{"formula": "CdI2", "case": "2D sheet, +2.25% biaxial strain in its plane", "xc": "SCAN", "calculated Eg^dir [eV]": 3.063}
{"formula": "KNaSb2O6", "sg": "R3", "xc": "SevenNet-0 (machine-learned potential)", "Hill shear modulus [GPa]": 26.53, "Hill-averaged Young's modulus [GPa]": 64.65, "C11 [GPa]": 157.8, "C12 [GPa]": 67.07, "C13 [GPa]": 4.78, "C33 [GPa]": 24.82}